Calculated properties

HgBeS2 (space group Pna21), Eu on Hg's site by r2SCAN with HSE06 band edges => zero-phonon line energy E_ZPL for capture of an electron by the defect with charge +1 1.69 eV, Franck–Condon shift for electron capture at charge +1 0.16 eV, PL peak position for radiative electron capture by the +1 charge state 1.53 eV, photoluminescence linewidth at 300 K for recombination of a conduction-band electron with the defect in charge state +1 0.21 eV
Pb2ZrTiO6 (space group R3m), Cu on Ti's site by DFT-HSE06 => no-phonon line energy for hole trapping by the defect in charge state -3 2.59 eV, lattice relaxation energy for hole capture by the -3 charge state 1.54 eV, mean phonon energy of the q → q + 1 hole-capture transition with q = -3 34 meV, classical barrier ΔEb for non-radiative hole capture in the -3 charge state 0.18 eV, luminescence band maximum for radiative capture of a hole by the defect with charge -3 1.05 eV, emission linewidth at 300 K for hole capture by the -3 charge state 0.71 eV
Sr₃GaN₃ (space group P6₃/m), Mn_Ga, under the most favorable growth conditions for the defect by r2SCAN with HSE06 band edges (remark: further charges may be stable; Its formation energy is below zero at every Fermi level, so either the crystal takes up this defect in bulk, or a competing phase that would limit it isn't listed) => E_f(q = +2, EF = E_VBM) -2.54 eV, E_f(q = +1, EF = E_VBM) -1.70 eV
Hf3SiO8 (space group I-42m), Al on Hf's site, site 4d at 0 0.5 0.25 by r2SCAN with HSE06 band edges => E(-/0) - E_VBM 0.97 eV, E_CBM - E(-/0) 5.34 eV